Simulation summary

- monoclinic ZrO2 (P21/c), Nb on Zr's site next to interstitial F, charge -2, spin 1, about C1 symmetry, nucleus: O with 2 Zr at 2.01 to 2.03 Å and 1 Nb at 2.10 Å, 2.1 Å from the atom with the most spin: DD-PBE0 on HSE06 geometries isotropic hyperfine parameter a for ¹⁷O 3.29 MHz, ¹⁷O dipolar hyperfine coupling T (A∥ = a_iso + 2T) 1.20 MHz, integrated spin magnetization in the atom's Voronoi volume 0.061 electrons
- β-gallium oxide, substitutional molybdenum on the gallium site, charge +2, spin 1/2, on the Ga site with 6 O at a mean 2.00 Å, about Cs symmetry, nucleus: O with 2 Ga at 1.89 to 2.07 Å and 1 Mo at 1.91 Å, 1.91 Å from the atom with the most spin, mean of 2 alike: DD-PBE0 on HSE06 geometries isotropic hyperfine parameter a for ¹⁷O 1.92 MHz, ¹⁷O dipolar hyperfine coupling T (A∥ = a_iso + 2T) -8.41 MHz, ¹⁷O quadrupolar coupling constant CQ -2.06 MHz, integrated spin magnetization in the atom's Voronoi volume 0.043 electrons
- rutile SnO2 (P42/mnm), Hg on Sn's site, charge -1, spin 1/2, about C2h symmetry, nucleus: O with 2 Sn at 2.03 Å and 1 Hg at 2.14 Å, 2.14 Å from the atom with the most spin, mean of 2 alike: PBEsol on HSE06 geometries isotropic hyperfine parameter a for ¹⁷O -62.9 MHz, ¹⁷O dipolar hyperfine coupling T (A∥ = a_iso + 2T) -22.8 MHz, ¹⁷O quadrupolar coupling constant CQ 7.85 MHz, integrated spin magnetization in the atom's Voronoi volume 0.145 electrons
- Si2N2O (Cmc21), Al on Si's site next to O on N's site, charge +1, spin 1/2, about C1 symmetry, nucleus: O with 2 Si at 1.61 to 1.64 Å, 2.72 Å from the atom with the most spin: HSE06 isotropic hyperfine parameter a for ¹⁷O -3.44 MHz, ¹⁷O dipolar hyperfine coupling T (A∥ = a_iso + 2T) -5.60 MHz, ¹⁷O quadrupolar coupling constant CQ -5.36 MHz, electric field gradient asymmetry parameter 0.20, integrated spin magnetization in the atom's Voronoi volume 0.029 electrons, Ns↑ − Ns↓ in the atom's PAW sphere 0.001 electrons
- anatase (titanium dioxide), complex formed by substitutional nitrogen on the oxygen site and substitutional yttrium on the titanium site, charge +1, spin 1/2, about Cs symmetry, nucleus: O with 1 N at 1.34 Å and 3 Ti at 2.03 to 2.66 Å, 1.34 Å from the atom with the most spin: PBEsol on HSE06 geometries isotropic hyperfine parameter a for ¹⁷O -14.4 MHz, ¹⁷O dipolar hyperfine coupling T (A∥ = a_iso + 2T) -52.1 MHz, ¹⁷O quadrupolar coupling constant CQ -9.53 MHz, integrated spin magnetization in the atom's Voronoi volume 0.302 electrons
- α-alumina (R-3c), substitutional sodium on the aluminum site, charge -1, spin 1/2, about C1 symmetry, nucleus: O with 3 Al at 1.87 to 1.96 Å and 1 Na at 2.10 Å, with the most spin: HSE06 isotropic hyperfine parameter a for ¹⁷O -50.4 MHz, ¹⁷O dipolar hyperfine coupling T (A∥ = a_iso + 2T) -104 MHz, ¹⁷O quadrupolar coupling constant CQ -10.7 MHz, electric field gradient asymmetry parameter 0.22, integrated spin magnetization in the atom's Voronoi volume 0.642 electrons, Ns↑ − Ns↓ in the atom's PAW sphere 0.011 electrons
- ferroelectric orthorhombic hafnium oxide, complex formed by substitutional fluorine on the oxygen site and substitutional lanthanum on the hafnium site, charge +1, spin 1/2, on the O site with 3 Hf at a mean 2.10 Å, about C1 symmetry, nucleus: O with 1 O at 2.07 Å and 4 Hf at 2.19 to 2.33 Å, 2.07 Å from the atom with the most spin: PBEsol on HSE06 geometries (remark: a lower, rearranged state exists; the electron may be partly the host's own) isotropic hyperfine parameter a for ¹⁷O -47.4 MHz, ¹⁷O dipolar hyperfine coupling T (A∥ = a_iso + 2T) -56.4 MHz, ¹⁷O quadrupolar coupling constant CQ -5.20 MHz, integrated spin magnetization in the atom's Voronoi volume 0.354 electrons
- tetragonal strontium titanate (I4/mcm), complex formed by substitutional magnesium on the titanium site and an oxygen vacancy defect, charge +1, spin 1/2, on the O site with 4 Sr and 2 Ti at a mean 2.49 Å, about C1 symmetry, nucleus: O with 2 Ti at 1.90 to 2.05 Å and 2 Sr at 2.62 to 2.68 Å, 2.85 Å from the atom with the most spin: DD-PBE0 on HSE06 geometries (remark: this charge is never the stable one; some of the distortion may be the host's own) isotropic hyperfine parameter a for ¹⁷O -4.37 MHz, ¹⁷O dipolar hyperfine coupling T (A∥ = a_iso + 2T) -5.89 MHz, ¹⁷O quadrupolar coupling constant CQ -1.30 MHz, integrated spin magnetization in the atom's Voronoi volume 0.035 electrons
- C-type yttrium oxide, substitutional cobalt on the yttrium site, charge -2, spin 1, on the Y site with 6 O at a mean 2.28 Å, about C1 symmetry, nucleus: O with 1 Co at 2.01 Å and 3 Y at 2.23 to 2.30 Å, 2.01 Å from the atom with the most spin: r²SCAN on HSE06 geometries (remark: in a test radical the isotropic part was over 25% off the all-electron value) isotropic hyperfine parameter a for ¹⁷O -5.19 MHz, ¹⁷O dipolar hyperfine coupling T (A∥ = a_iso + 2T) 1.42 MHz
- HZO (HfZrO4) (Pc), substitutional platinum on the hafnium site, polar orthorhombic phase, Hf and Zr in alternate (001) planes, charge -3, spin 1/2, about C1 symmetry, nucleus: O with 1 Pt at 2.00 Å, 2 Zr at 2.04 to 2.44 Å and 1 Hf at 2.20 Å, 2.0 Å from the atom with the most spin, mean of 2 alike: HSE06 (remark: this charge is never the stable one) isotropic hyperfine parameter a for ¹⁷O -5.62 MHz, ¹⁷O dipolar hyperfine coupling T (A∥ = a_iso + 2T) -2.29 MHz, ¹⁷O quadrupolar coupling constant CQ -4.47 MHz, electric field gradient asymmetry parameter 0.31, integrated spin magnetization in the atom's Voronoi volume 0.015 electrons, Ns↑ − Ns↓ in the atom's PAW sphere 0.001 electrons
- magnesium oxide (MgO), complex formed by substitutional scandium on the magnesium site and a hydrogen interstitial, charge +1, spin 1/2, about C3v symmetry, nucleus: O with 1 H at 1.74 Å and 6 Mg at 2.09 to 2.19 Å, 1.74 Å from the atom with the most spin: PBEsol on HSE06 geometries (remark: this charge is never the stable one) isotropic hyperfine parameter a for ¹⁷O -91.6 MHz, ¹⁷O dipolar hyperfine coupling T (A∥ = a_iso + 2T) -24.4 MHz, ¹⁷O quadrupolar coupling constant CQ -1.76 MHz, integrated spin magnetization in the atom's Voronoi volume 0.154 electrons
- rutile germanium dioxide (P42/mnm), complex formed by substitutional nitrogen on the oxygen site and substitutional silicon on the germanium site, charge 0, spin 1/2, about C2v symmetry, nucleus: O with 3 Ge at 1.89 to 1.90 Å, 2.51 Å from the atom with the most spin: HSE06 isotropic hyperfine parameter a for ¹⁷O 5.50 MHz, ¹⁷O dipolar hyperfine coupling T (A∥ = a_iso + 2T) -1.13 MHz, ¹⁷O quadrupolar coupling constant CQ 7.70 MHz, electric field gradient asymmetry parameter 0.11, integrated spin magnetization in the atom's Voronoi volume 0.000 electrons, Ns↑ − Ns↓ in the atom's PAW sphere -0.001 electrons